Calculations on AlP:Te (F-43m, N_Te = 7.6×10²⁰ cm⁻³, 3.12% of P sites) (periodic array of neutral dopants, at the undoped r2SCAN lattice, no spin-orbit coupling) with LAK on r²SCAN geometries (remark: the same calculation in HSE06 missed its lab check) yield an optical effective mass (undoped host with as many electrons in rigid bands) of 0.450 m_e and a unscreened plasma energy (undoped host with as many electrons in rigid bands) of 1.53 eV.